Computed values

CCSD(T)//ωB97X-D3(BJ) gives gaseous AlF3(NHMe2) (name: (dimethylamine)trifluoroaluminium) (remark: not checked against measurements; the ion is at best metastable; a dipole-bound anion wouldn't show in this basis) an adiabatic electron affinity (anion is a weakly bound complex of fragments) of -0.69 eV.

HSE06 (relaxed in HSE06) predicts that substitutional Cl at the O site in low-density amorphous InGaZnO4 (ρ = 5.53 g/cm³) (site mean, EF set to the CBM, μ values = ½E(Cl2) and ½E(O2)) (remark: a learned potential made the glass; not checked against measurements) has a formation energy at charge +1 of 1.62 eV.

r2SCAN+rVV10 gives a free-standing HfO2 slab (parent phase: antipolar orthorhombic Pbca, orientation: (210), cation layers: 7) (pristine surface, indexed using lattice parameters 10.0, 5.2 and 5.0 Å) (remark: not checked against measurements) an effective coordination number (ECoN) of cation layer 1 from the higher-vacuum-level surface of 4.6, an effective coordination number (ECoN) of cation layer 2 from the higher-vacuum-level surface of 6.7, an effective coordination number (ECoN) of cation layer 3 from the higher-vacuum-level surface of 6.8, an effective coordination number (ECoN) of cation layer 4 from the higher-vacuum-level surface of 6.8, an effective coordination number (ECoN) of cation layer 5 from the higher-vacuum-level surface of 6.9 and an effective coordination number (ECoN) of cation layer 6 from the higher-vacuum-level surface of 6.7.

HSE06 ΔSCF on r2SCAN geometries predicts that an O atom (neighbours Ga at 1.88 Å (which has 4 O), Zn at 1.96 Å (4 O), In at 2.16 Å (4 O), Zn at 2.28 Å (4 O); 2.61 Å from the defect) at an O vacancy holding one H (charge +1; as H on metal; the missing O was bonded to 1 In, 1 Ga and 1 Zn; nearest metals Ga at 1.6 Å, In at 2.1 Å, Zn at 2.4 Å, Zn at 3.2 Å and Zn at 3.3 Å) in amorphous mixed oxide of indium, gallium and zinc in the atomic proportions 1:1:2 (remark: not checked against measurements; a learned potential made the glass; without the cell's charged background, about 0.2 eV higher per unit of positive charge) has a ΔEB(O 1s) with respect to the pristine-film O average of 0.81 eV.

r2SCAN-D4//ωB97X-D3(BJ) gives the gas-phase silylation Si(CH3)3(N(CH3)2) + SiH4 → CH3N(CH3)Si(CH3)2SiH3 + CH4 (remark: not checked against measurements) a ΔH of reaction at 298 K of 1.3 kJ mol⁻¹.

optB88-vdW//rev-vdW-DF2 predicts that SiF3CH3 adsorbed on Si-terminated NbSi2(10-12) (remark: the same calculation in rev-vdW-DF2 missed its lab check) has an E_ads (negative if bound) of -0.39 eV and a reaction energy of formation from gaseous CH4, SiH4, HF and H2 of -4.42 eV.

r2SCAN-D4/SMD//B3LYP-D4 with 12 explicit outer waters predicts that the reaction [B(HO2)(OH)3]⁻(aq) ⇌ [B(O2)(OH)3]²⁻(aq) + H⁺(aq) (ligand, in any protonation state: peroxide) (remark: the same calculation in ωB97M-V/SMD missed its lab check; the method's mean absolute error on like measurements is 2.6 log units) has a dissociation constant (pKa, 25 °C) of 7.4.

ωB97M-V//ωB97X-D3(BJ) gives the gas-phase electron-impact dissociative ionization e + GaF(OH) → Ga(OH)⁺ + F + 2e (remark: not checked against measurements) a minimum energy thermochemically required for the reaction at 0 K of 12.75 eV.